Simulation summary

Formula	Symmetry	Theory	Formation energy [eV/atom]
C₁₁H₁₀ClNO₂S	P1̄, #2	r²SCAN+rVV10	-0.2